Compound  Symmetry  Theory  Formation energy from the elements [eV/atom]
RbSO3Br  P-3m1, no. 164  r²SCAN  -1.47
VCoP2  P-3m1  r²SCAN  -0.68
Zn4TiSnO8  Pmc21  r²SCAN  -2.02
CuGaCl$_4$  P$\bar{4}$2c  r2SCAN+rVV10  -1.16